[GGA-PBEsol] Sr3La4O9 (space group R3): ΔE_f = -3.11 eV atom⁻¹
[HSE] B27 TiSi: D(E) averaged from about 0.2 eV below to about 0.2 eV above E_F = 0.206 states/eV per atom
[PET-OMat-S (machine-learned potential)] NbMoAg2Al4 (space group P-4m2): elastic stiffness c44 = 57.91 GPa, ν_VRH = 0.310
[r²SCAN] VNi (space group P4/mmm) (remark: without LO-TO splitting): highest-frequency Γ mode without LO–TO splitting = 287 cm-1